Calculated properties

We ran r²SCAN-D4//ωB97X-D3(BJ) on the gas-phase ligand exchange In(CH3)3 + Si(CH3)3(N(CH3)2) → In(N(CH3)2)(CH3)2 + Si(CH3)4 (remark: not checked against measurements) and found that its activation enthalpy at 298 K relative to the separated reactants on the singlet surface is 113.6 kJ mol⁻¹.